Simulation summary

At the r²SCAN level, a (10-1)-oriented surface of YZrO3 (yttrium zirconium oxide) (space group C2) shows a surface energy σ of 1.6 J m⁻².